According to DFT (r2SCAN), CsScMo2O8 [P-3m1] has an elastic shear modulus of 19.1 GPa and an E-modulus of 47 GPa.
At the DFT (r2SCAN) level, LaIrZn2 [Cmcm] shows a V/N of 19.8 A^3/atom.
According to hybrid DFT (HSE06), LiAuF2 [R-3m] has a calculated bandgap energy of 2.17 eV.
At the DFT (PBE) level, NiSiF6 [R-3] shows a V/N of 11.6 A^3/atom.
According to DFT (r2SCAN), Na2CoO3 [Cc] has a calculated minimum direct band gap of 0.99 eV.
At the r2SCAN+U level, CoCrVO7 [P1] shows a V/N of 13.2 A^3/atom.
At the DFT (r2SCAN) level, CdInCrS4 [Imma] shows an enthalpy of formation of -0.89 eV per atom.
At the DFT (r2SCAN) level, NaBa4Bi3O11 [I4mm] shows a calculated minimum direct band gap of 2.22 eV.
At the r2SCAN+U level, LaMn6O12 [R-3] shows a V/N of 10.5 A^3/atom.
According to DFT (PBE), CsAgSe [Cmcm] has an enthalpy of formation of -0.73 eV per atom.
At the DFT (r2SCAN) level, MnPtReO7 [C2/m] shows a ρ_calc of 7.35 g/cc, an energy relative to competing phases of 100 meV per atom and an atomisation energy per atom of 5.04 eV per atom.
According to DFT (r2SCAN), CsReON2 [Pbcm] has an enthalpy of formation of -0.85 eV per atom.
According to r2SCAN+rVV10, Ag2PdBr4 [C2/m] has an enthalpy of formation of -0.39 eV per atom.
According to hybrid DFT (HSE06), WOsSi [F-43m] has a calculated minimum direct band gap of 1.18 eV.
At the RPBE against the same mixture level, Sc3CNF2 [P21/m] (compare: mixture) shows a RPBE energy relative to the mixture of competing phases of 14 meV per atom.
According to hybrid DFT (HSE06), La2SeS2 [Pnma] has a total magnetic moment per atom of 0.00 μ_B/atom.
According to DFT (r2SCAN), B4O5F2 [Cmc21] has a total magnetic moment per atom of 0.00 μ_B/atom.
According to DFT (r2SCAN), K2CuCoO4 [I-4] has a V/N of 14.5 A^3/atom.
According to DFT (PBE), ThB4 [P4/mbm] has a ρ_calc of 8.44 g/cc, an energy relative to competing phases of -143 meV per atom, an atomisation energy per atom of 6.88 eV per atom and a N(EF) of 0.23 per eV per atom. Experimentally, it has a density of 8.54 g/cm³ (tetragonal) and a cohesive energy of 6.38 eV per atom (tetragonal, atomization energy from thermochemical data at 298 K).
At the mBJ level, ordered Cs0.5Na0.5Sn [P21/c] shows a calculated mBJ band gap indirectness (E_dir − Eg) of 0.04 eV.
At the DFT (r2SCAN) level, SrCaMg2Si2 [P4mm] shows a total magnetic moment per atom of 0.00 μ_B/atom.
At the DFT (r2SCAN) level, Co8H [Cmmm] shows a total magnetic moment per atom of 1.62 μ_B/atom.
According to DFT (r2SCAN), ThRu2P2 [Pnma] has an energy liberated on incorporation of O2 of 9.58 eV per molecule and an O2 uptake by weight in the first reaction step of 2.5 %.
According to r2SCAN+rVV10, Y3O4Br [Cmcm] has an enthalpy of formation of -3.67 eV per atom.